DFT results

Crystal & Symmetry & Functional & Remark & Polycrystalline transverse sound velocity [km/s] & Debye temperature derived from elastic moduli [K] \\
\hline
Cr12AlGaGe2 & Fm-3 & SevenNet-0 (machine-learned potential) & - & 2.580 & 378.6 \\
Au3 Cu6 Pd2 Pt1 & I4mm & EAM (force field) & doubtful: it relaxed to a cell whose proportions differ from the given one's by over 8% & 1.697 & 237.7 \\
V3MoRu12 & Imm2 & PET-OMAD-S (machine-learned potential) & - & 3.347 & 469.8 \\
Tl3InTe2 & Cm & PET-OMAD-S (machine-learned potential) & - & 1.051 & 109.0 \\